Calculated properties

Task: estimate the DD-PBE0 on HSE06 geometries result for C on O's site next to Mg on Hf's site in HfZrO4 (space group Pc) (polar orthorhombic phase, Hf and Zr in alternate (001) planes, charge -1, spin 1/2, on the O site with 2 Hf and 1 Zr at a mean 2.11 Å, about C1 symmetry, nucleus: O with 1 C at 1.40 Å, 1 Mg at 2.01 Å and 1 Zr at 2.14 Å, 1.4 Å from the atom with the most spin).
Answer: isotropic ¹⁷O HFCC -14.0 MHz, anisotropic ¹⁷O hyperfine coupling constant b (A∥ = a + 2b) -20.7 MHz, ¹⁷O NQCC -7.49 MHz and Voronoi spin population of the atom 0.119 electrons

Q: What does r2SCAN on HSE06 geometries give for Sc on Hf's site next to W on Hf's site in monoclinic HfO2 (space group P21/c) (charge +2, spin 1/2, about C1 symmetry, nucleus: O with 3 Hf at 2.04 to 2.18 Å, 2.74 Å from the atom with the most spin) (remark: in a test radical the isotropic part was over 25% off the all-electron value)?
A: The isotropic ¹⁷O HFCC is -12.7 MHz and the anisotropic ¹⁷O hyperfine coupling constant b (A∥ = a + 2b) is -12.1 MHz.

Task: estimate the r2SCAN on HSE06 geometries result for the La$_{\mathrm{Al}}$–La$_{\mathrm{Al}}$ center in corundum (aluminum(III) oxide) (charge +1, spin 1/2, about C1 symmetry, nucleus: O with 2 Al at 1.88 to 1.94 Å and 2 La at 2.20 to 2.41 Å, 2.16 Å from the atom with the most spin) (remark: in a test radical the isotropic part was over 25% off the all-electron value).
Answer: isotropic ¹⁷O HFCC -75.3 MHz and anisotropic ¹⁷O hyperfine coupling constant b (A∥ = a + 2b) -60.2 MHz

Q: What does PBEsol on HSE06 geometries give for C on O's site next to Si on Zr's site in monoclinic ZrO2 (space group P21/c) (charge +1, spin 1/2, on the O site with 4 Zr at a mean 2.21 Å, about C1 symmetry, nucleus: O with 1 C at 1.43 Å and 3 Zr at 2.14 to 2.41 Å, 1.43 Å from the atom with the most spin) (remark: this charge is never the stable one)?
A: The isotropic ¹⁷O HFCC is -6.67 MHz, the anisotropic ¹⁷O hyperfine coupling constant b (A∥ = a + 2b) is -20.2 MHz, the ¹⁷O NQCC is -6.62 MHz and the Voronoi spin population of the atom is 0.120 electrons.